Computed values

Compound	Symmetry	Functional	Remark	Mixing energy relative to BaSrAgSb and BaSrCuSb in the F-43m structure [meV/atom]
AgCuSr2Ba2Sb2	P-4m2	PET-OMat-S+D3(BJ) (machine-learned potential)	-	0.377
Ba4Sr4CuAg3Sb4	P-43m	HSE06	doubtful: it includes the strain energy of another functional's geometry	0.415